Calculated properties

orthorhombic SiSe$_{2}$, Al incorporated on the Si sublattice, under +1% of biaxial strain in the (100) plane, 12.5% Al by rev-vdW-DF2 -> unit-cell parameter a 5.827 angstrom, lattice parameter b 9.511 angstrom, cell parameter along the c axis 5.953 angstrom, average of the 4 shortest interatomic distances from the doping site 2.412 angstrom, per-atom volume change ΔV/V$_{0}$ -1.914 %
CdIn$_{2}$Se$_{4}$ [I$\bar{4}$2m, tetragonal], (101)-oriented surface, 5.3 Å film by optB86b-vdW -> electron affinity χ 4.71 eV
Al$_{3}$N$_{2}$P [P3m1, trigonal], neutral N monovacancy (site 1 of 4), 36-atom cell, from the pure elements by DFT (LDA) (remark: doubtful: it includes the strain energy of another functional's geometry) -> formation enthalpy 6.32 eV
B1 YSe, neutral Se self-interstitial, 32-atom cell by DFT-r2SCAN -> mean density of states in a window of roughly ±0.4 eV centred on E$_{F}$ 0.457 states/eV per atom
Li$_{3}$AlGa$_{2}$S$_{3}$Se$_{3}$ [Cm, monoclinic], (010)-oriented surface, 16.5 Å film by DFT-r2SCAN -> electron affinity χ 4.21 eV
Al$_{3}$BiAsSb [P3m1, trigonal], Ga incorporated on the Al sublattice (next to 1 As and 3 Sb), 1 in 12 by MACE-MPA-0 (machine-learned potential) -> substitutional energy 0.02 eV
ScInAlN$_{3}$ [P3m1, trigonal], (11$\bar{2}$0)-oriented surface, 9.4 Å film by DFT-PBE -> calculated E$_{gap}$ 0.37 eV
Si$_{3}$GeSn$_{2}$ [Cm, monoclinic] by PET-OMAD-S (machine-learned potential) -> elastic-constant Debye temperature T$_{D}$ 287.7 K
ZrN [P63/mmc], neutral H interstitial, 36-atom cell, Zr-rich by DFT-PBE -> formation enthalpy 0.61 eV
HfNbCN [P4/mmm, tetragonal], (110)-oriented surface, 9.0 Å film by DFT-PBE -> specific surface energy 1.44 J m⁻²
zinc-blende GaAs [F-43m] by optB88-vdW (remark: doubtful: it includes the strain energy of another functional's geometry) -> formation enthalpy -0.33 eV/atom; vs measured: formation enthalpy = -71 kJ/mol (298 K)
CdZnAl$_{4}$O$_{8}$ [F$\bar{4}$3m, cubic] by DFT (LDA) -> formation enthalpy -2.95 eV/atom
NaGeN [P6$_{3}$mc, hexagonal], (11$\bar{2}$0)-oriented surface, 7.8 Å film by PBE+D3 (remark: doubtful: it includes the strain energy of another functional's geometry) -> specific surface energy 1.01 J m⁻²
HfSnO4 [Cmmm], (100) surface, 13.4 Å film by HSE06@PBE -> VBM depth below vacuum 8.71 eV
ZrSnS4 [P2/m] by DFT-HSE06 -> calculated E$_{gap}$ 0.49 eV
TiV$_{4}$Si$_{3}$ [I4/mcm, tetragonal], (101)-oriented surface, 10.6 Å film by DFT (LDA) (remark: doubtful: it includes the strain energy of another functional's geometry) -> specific surface energy 2.44 J m⁻²